Computed values

Task: estimate the ωB97M-V/C-PCM//B3LYP-D4 result for the reaction in which Br2 in water oxidizes the indium–nitrogen bond of the InN model cluster In(OH)2(H2O)-NH2 (explicit solvation by 3 extra waters, 1 molar etchant, oxidation in more than one elementary step) (remark: this method missed its lab check; includes the metal's uptake of water; the metal may hold too few waters).
Answer: Gibbs energy of the reactant complex relative to the separated reactants (25 °C) 8.8 kJ/mol, Gibbs energy of the first intermediate relative to the separated reactants (with the bond whole and no new group other than water on the metal, 25 °C) -28.4 kJ/mol, Gibbs energy of the third transition state relative to the separated reactants (In-Br forms and In-O breaks, 25 °C) -28.8 kJ/mol, Gibbs energy of the third intermediate relative to the separated reactants (with the bond whole and a new group other than water on the metal after the oxidant has split, 25 °C) -70.8 kJ/mol and Gibbs energy of the fourth transition state relative to the separated reactants (In-N breaks, 25 °C) -38.1 kJ/mol

Q: What does LDA give for wurtzite GaN co-doped with Mg (8.33% of cation sites) and Ge (8.33% of cation sites) (fully relaxed, one Ga40Mg4Ge4N48 SQS, uniform switching through the layered hexagonal (P6_3/mmc) structure) (remark: the same calculation in r2SCAN+rVV10 missed its lab check; real films switch at far lower fields)?
A: The intrinsic coercive field from the path's steepest slope (forward) is 40.4 MV/cm and the intrinsic coercive field from the path's steepest slope (backward) is 40.1 MV/cm.

Task: estimate the r2SCAN+rVV10 result for the band of the antisymmetric Pt-C stretch of CH3 bonded to Pt (2 modes per cell) at the reacting site after the step Pt(MeCp)Me3 → C9H15Pt* + H* (Pt(MeCp)Me3 dissociates at a C-H bond of the ring's methyl) on bare Ir(111) (1.0 nm² cell) (remark: such values missed their lab check in r2SCAN+rVV10; the product may have lower forms).
Answer: harmonic wavenumber of the band's lowest mode 554 cm-1 and harmonic wavenumber of the band's highest mode 563 cm-1

Task: estimate the transition-state theory on RPBE with PBEsol's prefactor result for an isolated Co adatom on a pseudomorphic Ru monolayer on Rh(111) (remark: not checked against measurements; the added element's arrangement is assumed).
Answer: rate per path of hopping in the easiest direction (25 °C) 3.9e+08 s⁻¹, rate per path of hopping in the easiest direction (100 °C) 2.4e+09 s⁻¹, rate per path of hopping in the easiest direction (250 °C) 1.9e+10 s⁻¹ and rate per path of hopping in the easiest direction (400 °C) 5.8e+10 s⁻¹

Q: What does PBE0-D4//rev-vdW-DF2 give for solid La(C5HMe4)3 (C5HMe4 has SMILES Cc1c(C)c(C)[cH-]c1C) (hypothetical molecular crystal, R-3, primitive cell containing 2 f.u., structure prototype: the Ce analog) (remark: the same calculation in rev-vdW-DF2 missed its lab check on differences between like compounds)?
A: The static sublimation energy (no vibrations) is 126.2 kJ/mol, the sublimation enthalpy at 298 K is 122.3 kJ/mol and the D4 dispersion part of the static sublimation energy is 145.1 kJ/mol.

Q: What does PBEsol on HSE06 geometries give for the point defect Cr_{Zr} in monoclinic ZrO2 in P2_1/c (charge 0, spin 1, about C1 symmetry, nucleus: Zr with 7 O at 2.06 to 2.28 Å, 3.27 Å from the atom with the most spin) (remark: hardly checked against measurements for such a metal; the isotropic part is numerically unsure by about 3 MHz; the isotropic part lacks core polarization)?
A: The isotropic ⁹¹Zr hyperfine coupling a is -6.42 MHz.

Task: estimate the PBEsol on rescaled r2SCAN geometries result for a freestanding nanowire (growth direction [110], diameter 0.48 nm) of OsSi in Pm-3m (6 atoms per unit cell, composition Os3Si3) (remark: partly reconstructed from the ideal cut).
Answer: density of states at the Fermi level (broadened, with the Fermi level inside its gap) 0.309 states/(eV atom)

Q: What does ωB97M-V/SMD//B3LYP-D4 give for Mo-O bond breaking by H3PO4(aq) in MoO3 modeled as a MoO2(OH)-OMoO2OH cluster (no additional explicit H2O molecules, 1 mol/L etchant, path in which the incoming group first binds to the metal) (remark: this method missed its lab check; the metal has fewer neighbors than in many solids, so may react far more easily than its film; the metal may hold too few waters; ωB97M-V's barriers on metals are below measured ones; forms with a further bridge, which can be much lower, were left out)?
A: The gas-phase electronic part of the Gibbs energy barrier at 25 °C is 58.1 kJ/mol, the continuum solvation part of the Gibbs energy barrier at 25 °C is -14.4 kJ/mol, the zero-point part of the Gibbs energy barrier at 25 °C is -6.6 kJ/mol, the thermal enthalpy part of the Gibbs energy barrier at 25 °C is 0.0 kJ/mol and the entropic (-TΔS) part of the Gibbs energy barrier at 25 °C is -1.3 kJ/mol.

Task: estimate the harmonic transition-state theory on RPBE//rev-vdW-DF2 result for the bond-breaking step H2O* → OH* + hydrogen adatom on molybdenum (110) with a preadsorbed CH2CHCHCH2 density of 1.8 nm⁻² (surface cell area 1.12 nm²) (remark: the layer has a lower arrangement that the search missed; any barrier to entering the layer is left out).
Answer: log10 of the reaction probability per collision from the gas (300 °C, if the layer doesn't block it) -5.0

Q: What does r2SCAN+rVV10 give for La-substituted polar orthorhombic Hf0.25Zr0.75O2 with La on 6.25% of cation sites and 1.56% of the O sites vacant to compensate it (zero stress, single Zr23Hf7La2O63 SQS, homogeneous polarization switching via the tetragonal phase) (remark: not checked against measurements)?
A: The switching barrier is 54.0 meV per formula unit, the energy of the reversed state relative to the start, with the dopants left in place is 42.3 meV per formula unit and the spontaneous polarization (half the charge switched along c) is 46.8 μC/cm².

Q: What does r2SCAN on HSE06 geometries give for the (C_{N}–Hf_{Al}) defect complex in 2H-AlN (charge -1, spin 1/2, about Cs symmetry, nucleus: N with 4 Al at 1.85 to 1.91 Å, 3.6 Å from the atom with the most spin) (remark: in a test radical the isotropic part was over 25% off the all-electron value)?
A: The isotropic ¹⁴N hyperfine coupling a is 41.8 MHz and the axial ¹⁴N hyperfine coupling b (A∥ = a + 2b) is 2.48 MHz.

Task: estimate the rev-vdW-DF2 result for SiH3CH3* → SiH2CH3* + H* on a RuSi(110) slab (CsCl type, Ru/Si-terminated) with a preadsorbed O coverage of 13.4 nm⁻² (surface cell area 0.97 nm²) (remark: this method missed its lab check on clean surfaces' barriers; the surface itself rearranges; the layer rearranges into a lower form than its reference; it may split as it lands; the layer has a lower arrangement that the search missed; counts from the reactant's rearranged layer; the top may be too high, as its layer is in a higher form than the reactant's; may include a further rebuilding of the surface; the barrier may be too low, as DFT didn't follow the whole path).
Answer: activation barrier from the adsorbed reactant 1.40 eV

Task: estimate the r2SCAN+rVV10 result for HfCp(NMe2)3 adsorbed on bare In0.5Ga0.5As(110) (adsorbed as the whole molecule, 0.51 per square nanometre) (remark: the alloy is an ordered stand-in).
Answer: deformation energy of the surface 0.40 eV, deformation energy of the adsorbate 1.06 eV, interaction energy of the deformed adsorbate and surface -2.90 eV and nonlocal dispersion term of the adsorption energy -0.75 eV

Q: What does RPBE on r2SCAN geometries give for dissolved In in Hf in P63/mmc (remark: the same calculation in r2SCAN missed its lab check on differences between solutes)?
A: The equilibrium activation energy of diffusion by vacancies, from its most stable site is 3.05 eV.

Task: estimate the PBEsol on r2SCAN geometries result for the point defect Os_{Hf} in HfB2 in P6/mmm (chemical potentials bounded by the elemental phases or spontaneous vacancy formation, competing compounds not considered) (remark: not checked against measurements; may not be converged with the cell's size).
Answer: solution energy (Hf-rich, Os from bulk Os) 5.32 eV and solution energy (B-rich, Os from bulk Os) 2.08 eV

Task: estimate the HSE06 ΔSCF result for an O atom (bonded to 2 Si at 1.60 to 1.64 Å with an angle of 143°; 5.0 Å from the defect's centre; 1.1 Å into the amorphous SiO2 from the Si0.75Ge0.25/SiO2 interface at the channel's upper face) at a Si vacancy with added 3 H (charge -1; 3.2 Å into the Si0.75Ge0.25 from the Si0.75Ge0.25/SiO2 interface at the channel's upper face) in a stack of HfO2/SiO2 bilayer on (001)-oriented Si0.75Ge0.25 epitaxially strained to the Si lattice (remark: atoms' shifts narrowly missed their lab check; one small model of the interface; the alloy is an ordered stand-in).
Answer: core-level O 1s binding-energy shift (relative to the same atom without the defect) -0.25 eV

Q: What does G0W0@ωB97X-D3(BJ)//ωB97X-D3(BJ) give for gaseous ICl2 (name: iodine dichloride) (remark: not checked against measurements)?
A: The binding energy of occupied level 7 (counted from the highest, with levels of like energy grouped) is 12.7 eV, the binding energy of occupied level 8 (counted from the highest, with levels of like energy grouped) is 13.1 eV, the binding energy of occupied level 9 (counted from the highest, with levels of like energy grouped) is 13.7 eV, the binding energy of occupied level 10 (counted from the highest, with levels of like energy grouped) is 14.8 eV, the binding energy of occupied level 11 (counted from the highest, with levels of like energy grouped) is 15.2 eV and the binding energy of occupied level 12 (counted from the highest, with levels of like energy grouped) is 21.7 eV.

Q: What does r²SCAN give for an O vacancy with added H near the interface of amorphous Al2O3 on bixbyite In2O3(001) (0.0 Å into the amorphous Al2O3 from interface 2) (remark: one site in one model; includes a wider rearrangement of the stack; a lower structure may be missing; the passivant doesn't stay bonded at the defect; not checked against measurements)?
A: The passivation reaction energy (negative if exothermic) exchanging atoms with H2 molecules (Fermi level at mid-gap of bixbyite In2O3) is -1.42 eV.

Task: estimate the ωB97X-D3(BJ) result for the transition state for gas-phase ligand exchange between GeH2Cl2 and BH3 to give GeH3Cl and BH2Cl (singlet reaction channel).
Answer: magnitude of the imaginary frequency 200 cm-1, Ge-B distance (additional bond between the two reactants) 2.59 Å, Ge-B Mayer bond order (additional bond between the two reactants) 0.16 and total Hirshfeld charge on the first reactant's atoms 0.19 e

Q: What does HSE06 give for the point defect Li_{i} in As2Se3 in C2/m (atoms exchanged with reservoirs of the pure elements) (remark: a lower state may be missing; not checked against measurements)?
A: The formation energy with Fermi level in mid gap is -1.62 eV, the most stable charge with Fermi level in mid gap is 1 e and the formation energy with Fermi level at valence band top (charge +1) is -2.13 eV.

Task: estimate the r2SCAN ΔSCF on r2SCAN+rVV10 geometries result for a C atom (bonded to 3 H and C; one of 2 alike) of intact adsorbed acetylacetone (enol) on bare Si0.5Ge0.5(100), with buckled dimers (p(2×2)) (coverage 0.82 per nm²) (remark: not checked against measurements; one random arrangement of the alloy).
Answer: core-level C 1s binding-energy shift (relative to C bonded to 3 H and C in gaseous Hacac, a mean over 2 such atoms) -1.42 eV, initial-state part of the C 1s shift (relative to C bonded to 3 H and C in gaseous Hacac, a mean over 2 such atoms) 0.25 eV and final-state (screening) part of the C 1s shift (relative to C bonded to 3 H and C in gaseous Hacac, a mean over 2 such atoms) -1.67 eV

Q: What does optB88-vdW//rev-vdW-DF2 give for an adlayer of atomic Al on Al-terminated D023-ZrAl3(110) (surface cell area 1.47 nm²) (remark: not checked against measurements; lies above a mixture of thinner and denser layers in rev-vdW-DF2)?
A: The mean formation energy per adsorbate (4.1 per nm², against Al(s)) is 0.08 eV, the mean formation energy per adsorbate (6.1 per nm², against Al(s)) is 0.05 eV, the mean formation energy per adsorbate (8.2 per nm², against Al(s)) is 0.02 eV, the mean formation energy per adsorbate (10.2 per nm², against Al(s)) is 0.00 eV, the mean formation energy per adsorbate (12.2 per nm², against Al(s)) is -0.02 eV and the mean formation energy per adsorbate (14.3 per nm², against Al(s)) is 0.01 eV.

Q: What does BEEF-vdW on rev-vdW-DF2 geometries give for an ordered monolayer of the sulfonic acid C6H6O3S (R-SO3H → RSO3* + H*, R = phenyl, H* on a surface anion) on clean rutile GeO2 (110) surface (1-molecule cell, 2.8 molecules/nm²) (remark: not checked against measurements; sensitive to the slab's thickness)?
A: The reaction energy per molecule (from the uncoated surface and the gas, negative if favourable) is -2.00 eV.

Task: estimate the r²SCAN result for wurtzite AlN co-doped with Ga (12.5% of cation sites) and Gd (12.5% of cation sites) (fully relaxed, one Al36Ga6Gd6N48 SQS, uniform switching through the layered hexagonal (P6_3/mmc) structure).
Answer: spontaneous polarization (half the charge switched along c) 125.3 μC/cm²

Q: What does HSE06 at r2SCAN's lattice give for the point defect Li_{Ga} in hexagonal GaN (charge -2, C3v symmetry, local vibrational mode: the 2nd highest of 7, mostly of atoms other than the defect's Li) (remark: may lie within the host's longitudinal optical band)?
A: The harmonic wavenumber is 753 cm-1.

Task: estimate the HSE06 result for wurtzite AlN co-doped with Be (4.17% of cation sites) and Ti (4.17% of cation sites) (stress-free, Al44Be2Ti2N48 SQS supercell, one configuration, monodomain) (remark: not checked against measurements).
Answer: elastic constant C11 394 GPa, elastic constant C12 141 GPa, elastic constant C13 114 GPa, elastic constant C33 359 GPa and elastic constant C44 120 GPa

Q: What does r2SCAN+rVV10 give for V_O near the a-SiO2/β-Ga2O3(-201) interface (6.1 Å into the β-Ga2O3 from interface 1, total charge 0, reaction: the O vacancy + H2 → 2 H on its cations) (remark: one path at one site in one model; the H2 is bound to the site; the start is hardly a minimum; not checked against measurements)?
A: The energy of the initial state relative to the neutral site alone and H2 in the gas is 2.13 eV.

Q: What does ωB97M-V/SMD//B3LYP-D4 give for Sn-O bond breaking by HF(aq) in SnO modeled as a Sn(OH)-OSnOH cluster (3 additional explicit waters, etchant concentration 1 mol/L, via initial coordination of the entering group to the metal) (remark: this method missed its lab check; rough, as its top isn't a saddle; the metal has fewer neighbors than in many solids, so may react far more easily than its film; the metal may hold too few waters; ωB97M-V's barriers on metals are below measured ones; forms with a further bridge, which can be much lower, were left out)?
A: The gas-phase electronic part of the Gibbs energy barrier at 25 °C is 59.9 kJ/mol, the continuum solvation part of the Gibbs energy barrier at 25 °C is -22.4 kJ/mol, the zero-point part of the Gibbs energy barrier at 25 °C is -6.7 kJ/mol, the thermal enthalpy part of the Gibbs energy barrier at 25 °C is -0.5 kJ/mol and the entropic (-TΔS) part of the Gibbs energy barrier at 25 °C is 2.1 kJ/mol.

Q: What does binary-encounter-Bethe (BEB) theory on G0W0 levels//ωB97X-D3(BJ) give for gaseous RuCl2Br2 (name: dibromodichlororuthenium) (remark: not checked against measurements)?
A: The total electron-impact ionization cross section at 70 eV is 20.5 Å², the total electron-impact ionization cross section at 100 eV is 19.6 Å², the total electron-impact ionization cross section at 200 eV is 15.2 Å², the total electron-impact ionization cross section at 500 eV is 8.73 Å² and the total electron-impact ionization cross section at 1000 eV is 5.24 Å².

Q: What does rev-vdW-DF2 give for Pd in place of one Si atom in the top plane of the Si-terminated hexagonal MoSi2(10-11) surface?
A: The height of Pd above the clean surface's top atoms is 0.20 Å, the displacement of Pd from the lattice site is 0.26 Å, the distance from Pd to the nearest Si is 2.37 Å, the distance from Pd to the nearest Mo is 2.77 Å, the Bader charge of Pd is -0.41 e and the largest displacement of a host atom is 0.16 Å.

Q: What does r²SCAN give for an In atom (bonded to 5 O; 2.70 Å from the defect) at interstitial H (charge +1; as a hydroxyl; nearest metals Zn at 2.5 Å, Ga at 2.6 Å, In at 2.6 Å, In at 2.7 Å and In at 2.7 Å) in amorphous In-Ga-Zn oxide (In:Ga:Zn = 2:3:1) (remark: such values missed their lab check, which had only other elements; a learned potential made the glass)?
A: The quadrupole coupling C_Q of ¹¹⁵In is 116 MHz and the field-gradient asymmetry η is 0.31.

Q: What does r2SCAN+rVV10 give for the reaction Si-O + CH3OH → Si-OCH3 + H-O of one molecule with one Si-O bond in HfSiO4 (amorphous) (encounter complex before reaction at one typical 1.62 Å bond, first shell of attacked Si: 4 O, of departing O: 2 Si, angle at O 133°) (remark: a learned potential made the glass)?
A: The Bader charge of the attacked Si is 3.25 e, the Bader charge of the leaving O is -1.63 e, the Bader charge of the molecule's O is -1.23 e and the Bader charge of the transferred H is 0.64 e.